[ωB97X-D3(BJ)] the gas-phase insertion TaCl5 + SiH2 → Ta(SiH2Cl)Cl4 (remark: the bond is only partly broken in the product): q(Ta) (Hirshfeld, product) = 0.46 e, q(Si) (Hirshfeld, product) = 0.20 e
[ωB97X-D3(BJ)] the gas-phase insertion TaI5 + SiCl2 → Ta(SiCl2I)I4 (remark: the bond is only partly broken in the product): q(Ta) (Hirshfeld, product) = 0.24 e, q(Si) (Hirshfeld, product) = 0.16 e